{"compound": "GdC6", "space_group": "P6/mmm", "method": "r2SCAN", "bulk elastic modulus [GPa]": 192}
{"compound": "rhombohedral ScCe2B4", "space_group": "R-3m, rhombohedral", "method": "PBE", "volumetric mass density [g/cm^3]": 6.27, "E_compound − E_competing phases [meV/atom]": 1, "cohesive energy [eV atom⁻¹]": 5.99, "N(EF) [per eV per atom]": 1.10}